First-principles data

| Crystal | Space group | Case | Theory | Remark | Result |
|---|---|---|---|---|---|
| 3C-SiC | - | point defect $\mathrm{V_{Si}}$, in its lowest form at each charge | hybrid DFT (HSE06) | the spin is unsure; not checked against measurements | relaxation volume (charge 0) 3.7 Å³; slope of the formation energy with tensile biaxial strain in the (001) plane (charge 0, minimum over orientations) -96 meV/%; slope of the formation energy with tensile biaxial strain in the (001) plane (charge 0, maximum over orientations) -58 meV/%; slope of the formation energy with tensile strain under uniaxial stress along [110] (charge 0, minimum over orientations) -51 meV/%; slope of the formation energy with tensile strain under uniaxial stress along [110] (charge 0, maximum over orientations) -31 meV/% |
| monoclinic HfO2 | P21/c | interstitial O next to interstitial O, in its lowest form at each charge | DD-r2SCAN | not checked against measurements | relaxation volume (charge +1, Fermi level at the valence band top) 9.1 Å³; relaxation volume (charge +1, Fermi level at the conduction band bottom) 10.4 Å³ |